Computed values

| Compound | Case | Theory | Remark | Three-dimensional migration energy [eV] |
|---|---|---|---|---|
| rhombohedral LiTaO$_{3}$ | interstitial Cl (Cl$_{\mathrm{i}}$) diffusion, 1- charge state | r²SCAN | In r2SCAN another form that isn't compact lies up to 0.3 eV below the one that the barrier counts from | 1.05 |